| Crystal | System | Theory | Remark | Result |
|---|---|---|---|---|
| O-terminated TiN(111) with 1 ML O on the sites of the next N layer and H on 1/3 of the O atoms | dimethylbis(methylcyclopentadienyl)hafnium adsorbed, at a gas pressure of 10 Pa, in a 1.62 nm² simulation cell | transition-state theory on rev-vdW-DF2//r2SCAN+rVV10 | not checked against measurements | common logarithm of the fraction of sites occupied by the intact molecule at equilibrium at 250 °C, disregarding reactions -5.7 |
| clean Cu(111) surface | tricarbonyl(trimethylenemethane)ruthenium adsorbed on a full inhibitor layer of butyltrihydroxysilane (bound by Si(nBu)(OH)3 → SiC4H11O3* + ½ H2; 5.4 per nm²), less one molecule per cell,, at a gas pressure of 10 Pa, in a 1.48 nm² simulation cell | transition-state theory on r2SCAN+rVV10 | not checked against measurements; the reference layer relaxed to a lower form; with estimated vibrations | common logarithm of the fraction of sites occupied by the intact molecule at equilibrium at 250 °C, disregarding reactions -10.4 |
| clean W(110) surface | WOCl4 adsorbed on a full inhibitor layer of butanethiol (bound by BuSH → C4H9S* + ½ H2; 6.1 per nm²), at a gas pressure of 10 Pa, in a 1.48 nm² simulation cell | transition-state theory on rev-vdW-DF2//r2SCAN+rVV10 | not checked against measurements; the adsorbed precursor is ionized, so this holds only at about one per cell; with estimated vibrations | common logarithm of the fraction of sites occupied by the intact molecule at equilibrium at 400 °C, disregarding reactions -5.0 |
| a-HfO2 with a surface OH coverage of 6.7 per nm² | tetrakis(dimethylamido)hafnium adsorbed on a full inhibitor layer of 1,2,4-triazole (bound by triazole + OH* → C2H2N3* + H2O; 4.2 per nm²), less one molecule per cell,, at a gas pressure of 10 Pa, in a 1.19 nm² simulation cell | transition-state theory on rev-vdW-DF2//r2SCAN+rVV10 | not checked against measurements; one patch of a glass that a learned potential made; with estimated vibrations | common logarithm of the fraction of sites occupied by the intact molecule at equilibrium at 250 °C, disregarding reactions -11.4 |